Computed values

When monoclinic Ca2MnSbO6 (C2/m) (shear strain of +3.6% between the [001] and [010] directions) is calculated with r²SCANh (remark: not the ground state), the calculated energy gap is 2.02 eV. We ran PBEsol on In (Im-3m) and found that its electronic density of states near the Fermi level (within about 0.2 eV) is 0.456 states/eV per atom, its mean carrier speed at the Fermi energy is 15.00 10⁵ m/s, its elastic stiffness constant C11 is 42.94 GPa, its elastic stiffness constant C12 is 43.63 GPa and its elastic stiffness constant C44 is 12.97 GPa. We ran r2SCAN on AlIn2N2P (P3m1) (+2.25% shear strain between [11-20] and [1-100]) and found that its calculated energy gap is 0.00 eV. We ran GAM on triclinic FeRh2S4 (P-1) and found that its net magnetic moment μ is 0.00 μB per atom.